Simulation summary

crystal  symmetry  case  functional  remark  result
a-InGaZnO4 cooled at a rate of 3 × 10¹² K/s  -  O atom (bonded to 1 In, 2 Ga and 1 Zn; 2.99 Å from the defect) at an O vacancy holding one H (charge -1; as H on metal; the missing O was bonded to 3 In; nearest metals In at 1.9 Å, In at 1.9 Å, In at 2.0 Å, Zn at 2.9 Å and Ga at 3.5 Å)  HSE06 on r2SCAN geometries  such values missed their lab check; a learned potential made the glass; metals trap two of the electrons, and in HSE06 such forms are almost never as stable as charge +1; includes a lasting rearrangement of the glass  C_Q(¹⁷O) -2.34 MHz
AlN(0001) surface terminated by NH2 on three quarters of the top Al and by NH3 on the remaining quarter  -  reaction N-H* + MoO2(acac)2 → N-MoO(OH)(acac)2* (MoO2(acac)2 = bis(acetylacetonato)dioxomolybdenum), 1.00 nm² cell  optB88-vdW//r2SCAN+rVV10  r2SCAN+rVV10 missed its lab check on barriers; a higher saddle may lie on the way; crowded by its periodic images; other bonds change too; the polar slab has an unscreened field  activation barrier from the adsorbed state 1.28 eV; ΔE_TS (vs. separated reactants) 0.06 eV
SrHg2  P6/mmm, #191  r2SCAN structure  HSE06 + Boltzmann transport with a constant mean free path  the same calculation in r2SCAN missed its lab check; the lattice has imaginary phonons at 295 K in one or more functionals  1/(e·abs(mean R_H)) at 295 K 2.36 ×10²² cm⁻³; Hall mobility at 295 K divided by the mean free path in nm 1.58 cm²/Vs
threefold-coordinated Si with two C and one N neighbours and an unpaired dangling bond, near the nitrided SiO2/4H-SiC(11-20) interface  -  0.6 Å into the 4H-SiC from interface 1, total charge 0, reaction: Si• + H2 → Si-H + H  r2SCAN+rVV10  one path at one site in one model; a doubtful saddle; no saddle lies above both ends; the same calculation in HSE06 missed its lab check  forward activation energy 0.54 eV; reverse reaction barrier 0.00 eV
MoOBr + Cl⁺ + 2e⁻ channel in the electron ionization of gas-phase MoOClBr  -  -  PBE0-D3(BJ)//ωB97X-D3(BJ)  not checked against measurements  0 K thermochemical limit for the reaction 17.36 eV
Rh substituting for Ta in amorphous Ta50N32O18  -  mean over sites  RPBE on r2SCAN geometries  not checked against measurements; a learned potential made the glass; some hops end in hardly any well; some hops differ from the host atom's; sites were chosen for an easy hop of the host's atom  vacancy-mechanism activation energy referenced to Ta self-diffusion, ΔE_m − E_b with E_b positive for attraction 0.32 eV
gas-phase dissociative electron attachment e⁻ + InMe(OMe) → InMe + OCH3⁻  -  -  ωB97M-V//ωB97X-D3(BJ)  not checked against measurements  0 K thermochemical limit for the reaction 0.33 eV
aqueous-phase H2O2 oxidation of the Si-Si bond in a Si(GeH3)(SiH3)(OH)-SiH3 cluster representing SiGe  -  3 further explicit waters, etchant at 1 mol/L, multistep oxidation  LC-ωPBE-D3(BJ)/SMD//B3LYP-D4  this method missed its lab check  Gibbs free energy of the reactant complex relative to the separated reactants at 25 °C 17.7 kJ mol⁻¹; Gibbs free energy change for forming the intermediate adduct from the separated reactants at 25 °C 84.2 kJ mol⁻¹; ΔG(TS2) vs. separated reactants (Si–O forming, Si–Si and O–O breaking, 2 H transfers, 25 °C) 126.4 kJ mol⁻¹; ΔG of the product complex vs. separated reactants (25 °C) -490.5 kJ mol⁻¹
gaseous SOCl  -  name: chlorooxosulfur  ωB97M-V//ωB97X-D3(BJ)  a ground state's spin is unsure  adiabatic electron affinity (EA_a) 1.81 eV
alpha-aluminum oxide  -  Vac_O-C_O complex, in the lowest form on its migration path  HSE  a rival form or path lies close; not checked against measurements  relaxation volume at charge -2, Fermi level at the top of the valence band 10.2 Å^3; Ω_rel for q = -2 with E_F at the conduction-band minimum -6.2 Å^3
amorphous indium gallium zinc oxide with an atomic ratio of In:Ga:Zn = 5:1:6  -  Zn atom (bonded to 3 O at 1.89 to 1.92 Å), defect-free, quenched sample 1  LAK on r2SCAN geometries  such values missed their lab check; a learned potential made the glass  C_Q (e²qQ/h) of ⁶⁷Zn 51.0 MHz
gaseous GaCp  -  name: (cyclopentadienyl)gallium  ωB97M-V//ωB97X-D3(BJ)  not checked against measurements  vertical ionisation energy (VIE) 8.79 eV; adiabatic ionization potential 8.15 eV
native cobalt oxide, modelled as wurtzite CoO(0001) with 5.7 bridging OH/nm²  -  HfCl4 adsorbed, 1.40 nm² cell, gas at 10 Pa  transition-state theory on rev-vdW-DF2//r2SCAN+rVV10  not checked against measurements; includes a rearrangement of the surface; this method nearly closes the oxide's gap  log10(θ) at adsorption-desorption equilibrium for the intact molecule, 250 °C, reactions ignored 0.0
gas-phase reaction BiH2(NEt2) → BiH + HNEt2  -  -  transition-state theory on CCSD(T)//PBE0-D3(BJ)  not checked against measurements; the products need a change of spin  base-10 logarithm of the high-pressure limiting rate constant (in s⁻¹) at 200 °C -0.9; base-10 logarithm of the high-pressure limiting rate constant (in s⁻¹) at 300 °C 1.6; base-10 logarithm of the high-pressure limiting rate constant (in s⁻¹) at 400 °C 3.3
gaseous SbHCl  -  name: chlorohydridoantimony  ωB97M-V//ωB97X-D3(BJ)  -  antimony 5p content of the orbital containing the added electron in the relaxed negative ion 94 %; chlorine 3p content of the orbital containing the added electron in the relaxed negative ion 5 %; RMS orbital radius of the additional electron in the relaxed negative ion 1.9 angstrom
an isolated pair of neutral Sc and Cu atoms  -  lowest electronic state found, positive if the Cu end is positive  scalar-relativistic r2SCAN  -  dipole moment with the atoms 0.5 Å apart -0.59 D; dipole moment with the atoms 0.6 Å apart -3.59 D; dipole moment with the atoms 0.7 Å apart -4.47 D; dipole moment with the atoms 0.8 Å apart -5.07 D; dipole moment with the atoms 0.9 Å apart -5.52 D; dipole moment with the atoms 1 Å apart -5.74 D